{"formula": "AlGa3As2Sb2", "sg": "C2, No. 5", "case": "neutral gallium-on-aluminum antisite, 32-atom cell", "xc": "DFT (r2SCAN)", "mean outward shift of the defect site's first shell of neighbours [Å]": -0.004, "largest shift of a host atom [Å]": 0.006}
{"formula": "CoMoP2", "sg": "P63/mmc", "case": "neutral Co-on-P antisite, 32-atom cell", "xc": "DFT (r2SCAN)", "mean outward shift of the defect site's first shell of neighbours [Å]": 0.131, "largest shift of a host atom [Å]": 0.220}
{"formula": "zirconium titanium nitride (ZrTi3N2)", "sg": "Amm2, No. 38", "case": "neutral vacancy on the nitrogen sublattice (next to 5 Ti and 1 Zr), 24-atom cell", "xc": "DFT (r2SCAN)", "mean outward shift of the defect site's first shell of neighbours [Å]": 0.047, "largest shift of a host atom [Å]": 0.098}
{"formula": "Ag6InSb", "sg": "Pmm2", "case": "neutral Ag-on-In antisite, 32-atom cell", "xc": "DFT (r2SCAN)", "mean outward shift of the defect site's first shell of neighbours [Å]": -0.025, "largest shift of a host atom [Å]": 0.039}
{"formula": "defect stannite ZnGa2Se4", "sg": "I-42m", "case": "neutral Ga vacancy, 35-atom cell", "xc": "DFT (r2SCAN)", "mean outward shift of the defect site's first shell of neighbours [Å]": -0.143, "largest shift of a host atom [Å]": 0.155}
{"formula": "TiW2Mo4Al", "sg": "R-3m", "case": "neutral W-on-Ti antisite, 32-atom cell", "xc": "DFT (r2SCAN)", "mean outward shift of the defect site's first shell of neighbours [Å]": -0.007, "largest shift of a host atom [Å]": 0.009}
{"formula": "AuCuIn2Sn4 intermetallic", "sg": "P3m1, No. 156", "case": "neutral vacancy on the tin sublattice (next to 3 Au and 3 Cu), 32-atom cell", "xc": "DFT (r2SCAN)", "mean outward shift of the defect site's first shell of neighbours [Å]": 0.068, "largest shift of a host atom [Å]": 0.306}
{"formula": "Sc6Ag5Cu intermetallic", "sg": "Immm, No. 71", "case": "neutral silver-on-scandium antisite (next to 7 Ag, 1 Cu and 6 Sc), 24-atom cell", "xc": "DFT (r2SCAN)", "mean outward shift of the defect site's first shell of neighbours [Å]": 0.029, "largest shift of a host atom [Å]": 0.220}
{"formula": "Cd5S4Se", "sg": "I-4, No. 82", "case": "neutral vacancy on the cadmium sublattice (next to 4 S), 30-atom cell", "xc": "DFT (r2SCAN)", "mean outward shift of the defect site's first shell of neighbours [Å]": -0.044, "largest shift of a host atom [Å]": 0.061}
{"formula": "Y4P3Se", "sg": "I4/mmm, No. 139", "case": "neutral vacancy on the phosphorus sublattice (site 1 of 2), 32-atom cell", "xc": "DFT (r2SCAN)", "mean outward shift of the defect site's first shell of neighbours [Å]": 0.060, "largest shift of a host atom [Å]": 0.079}
{"formula": "Nb15In intermetallic", "sg": "Pm-3m, No. 221", "case": "neutral indium-on-niobium antisite (site 2 of 4), 32-atom cell", "xc": "DFT (r2SCAN)", "mean outward shift of the defect site's first shell of neighbours [Å]": 0.029, "largest shift of a host atom [Å]": 0.134}
{"formula": "titanium vanadium telluride (Ti3VTe6)", "sg": "R-3, No. 148", "case": "neutral vacancy on the titanium sublattice (6-fold site), 30-atom cell", "xc": "DFT (r2SCAN)", "mean outward shift of the defect site's first shell of neighbours [Å]": -0.044, "largest shift of a host atom [Å]": 0.096}
{"formula": "B3P2As", "sg": "Pmm2, No. 25", "case": "neutral vacancy on the boron sublattice (site 3 of 4), 24-atom cell", "xc": "DFT (r2SCAN)", "mean outward shift of the defect site's first shell of neighbours [Å]": 0.041, "largest shift of a host atom [Å]": 0.072}
{"formula": "barium copper silicide (BaCuSi)", "sg": "P213, No. 198", "case": "neutral vacancy on the silicon sublattice, 24-atom cell", "xc": "DFT (r2SCAN)", "mean outward shift of the defect site's first shell of neighbours [Å]": 0.379, "largest shift of a host atom [Å]": 0.380}
{"formula": "yttrium iron cobalt silicide (Y2FeCo3Si4)", "sg": "P-4m2, No. 115", "case": "neutral vacancy on the silicon sublattice (next to 2 Co, 2 Fe and 1 Si), 40-atom cell", "xc": "DFT (r2SCAN)", "remark": "doubtful", "mean outward shift of the defect site's first shell of neighbours [Å]": -0.176, "largest shift of a host atom [Å]": 0.419}
{"formula": "zirconium niobium telluride (ZrNbTe4)", "sg": "C2/m, No. 12", "case": "neutral vacancy on the niobium sublattice, 36-atom cell", "xc": "r2SCAN+D3(BJ)", "mean outward shift of the defect site's first shell of neighbours [Å]": 0.008, "largest shift of a host atom [Å]": 0.138}